ordered Hf0.5Zr0.5O2 (Pc), scandium-on-hafnium substitution (Sc_Hf), net spin 1 μB at charge 0 and 0 μB at charge -1 by HSE06 (remark: the same atoms are lower as another defect; the host also self-traps holes; from an extrapolated curve; such barriers missed their lab check, and real ones can be far lower) → hole capture barrier Eb (classical, CCD, initial charge state q = -1) 0.03 eV, Eb (Marcus), hole capture, q = -1 0.04 eV